r²SCAN gives a two-dimensional crystal of MoTe$_{4}$Br (uniaxially strained in-plane by +1%, normal to a shortest lattice vector) a calculated band gap of 1.26 eV.